[HSE06+D3(BJ)] monoclinic zirconium tin telluride (ZrSn₂Te₆) (C2/m, monoclinic): calculated band gap = 0.00 eV
[DFT-HSE06] monoclinic gallium aluminum phosphide (Ga₂Al₃P₅) (C2, monoclinic), keeping the Ga₂Al₃As₅ lattice: calculated band gap = 2.49 eV
[DFT-HSE06] Sr2AlO3H (I4mm), at 12 GPa: calculated band gap = 5.37 eV
[DD-r2SCANH] CsHO (Cmc21), -3% biaxial strain in the (001) plane: calculated band gap = 7.52 eV
[evGW0@r2SCAN] In3AlP2Sb2 (Cmm2), on the lattice of In3AlP2As2: calculated band gap = 1.07 eV
[DFT-HSE06] monoclinic rubidium thallium mercury sulfide (RbTlHgS₂) (P2/c, monoclinic): calculated band gap = 2.54 eV
[HISS] orthorhombic SiO₂ (Ibam, orthorhombic), biaxial ε_∥ = -1.2%, (010) plane: calculated band gap = 8.78 eV [experiment: unstrained SiO2 (phase not stated): band gap 9.0 eV (indirect)]
[GFN1-xTB (tight binding)] orthorhombic titanium sulfide (TiS₃) (Cmcm, orthorhombic) (remark: doubtful: it relaxed to a cell whose proportions differ from the given one's by over 8%): calculated band gap = 0.49 eV [experiment: TiS3 (P21/m): band gap 1.3 eV]
[WC] zincblende GaAs: calculated band gap = 0.42 eV [experiment: band gap 1.4 eV (zincblende)]
[LC-ωPBE] rhombohedral BaCN₂ (R-3m, rhombohedral), (0001) plane strained biaxially by +1%, remaining dimensions unchanged: calculated band gap = 9.12 eV
[optPBE-vdW] monoclinic magnesium lead iodide (Mg₂PbI₆) (C2/m, monoclinic): calculated band gap = 2.72 eV
[DD-r2SCANH] OsSbS (P21/c): calculated band gap = 1.66 eV [experiment: band gap 1.2 eV (thermal gap, from data above 700 K, resistivity vs temperature)]
[HISS] rhombohedral Bi₃AsSe₆ (R3m, rhombohedral), biaxial ε_∥ = +2%, (0001) plane: calculated band gap = 0.56 eV
[OFR2] monoclinic Mg-Hg-Rh-Ni compound Mg₂Hg₂RhNi (C2, monoclinic): calculated band gap = 0.00 eV
[DFT-HSE06] ilmenite NiTiO3 (R-3), +4.5% uniaxial strain along [1-100], other dimensions held (remark: not the ground state): calculated band gap = 4.13 eV
[optB88-vdW] Sc2PbSnO6 (R3), +1% biaxial strain in the (0001) plane: calculated band gap = 2.21 eV
[DFT-HSE06] trigonal Cd₅S₄Te (P3m1, trigonal), keeping the Hg₅S₄Te lattice: calculated band gap = 0.62 eV [experiment: CdS0.8Te0.2 (alloy): optical gap 2.0 eV (film, direct allowed transition, Tauc plot)]
[DFT-r2SCAN] monoclinic YLaSeS (Cm, monoclinic): calculated band gap = 0.00 eV
[DFT-HSE06] A15 AuTa₃, biaxial ε_∥ = +1%, (001) plane: calculated band gap = 0.00 eV [experiment: unstrained AuTa3 (A15, Pm-3n): band gap 0 eV (a metal, no gap)]
[HSEsol] tetragonal Sc-V-Ru compound ScV₃Ru₄ (P4/mmm, tetragonal): calculated band gap = 0.00 eV
[r2SCAN0] rhombohedral Al₃InP₂As₂ (R3m, rhombohedral): calculated band gap = 2.82 eV
[DSH] tetragonal lithium zinc bromide (Li₂ZnBr₄) (P-42m, tetragonal): calculated band gap = 6.78 eV
[DFT-r2SCAN] tetragonal Ta-Ru-Al compound TaRuAl (I4mm, tetragonal), keeping the MoRuAl lattice: calculated band gap = 0.00 eV
[SG4] LiSr2CuO4 (P4/mmm): calculated band gap = 0.16 eV
[DFT-PBEsol] InGa5P6 (R3): calculated band gap = 1.17 eV
[DFT (LDA)] rocksalt MgSe (Fm-3m, cubic), -2.25% [111] uniaxial strain: calculated band gap = 1.54 eV [experiment: unstrained MgSe (zincblende, F-43m): band gap 4.0 eV]
[rVV10] monoclinic zirconium tin selenide (ZrSnSe₄) (C2/m, monoclinic): calculated band gap = 0.00 eV
[PBEsol+SOC] hexagonal Sc₂TeSe (P6₃/mmc, hexagonal): calculated band gap = 0.00 eV
[r2SCAN+D3(BJ)] trigonal Ga₃InTe₂S₂ (P3m1, trigonal): calculated band gap = 0.31 eV
[DFT (LDA)] tetragonal Cu-In-Ga compound Cu₂InGa (P4/mmm, tetragonal): calculated band gap = 0.00 eV
[mTASK] BiGaO3 (Cm), at 3 GPa: calculated band gap = 3.62 eV
[DFT-HSE06] hexagonal SiSn (P-6m2, hexagonal), at p = 1.5 GPa: calculated band gap = 0.73 eV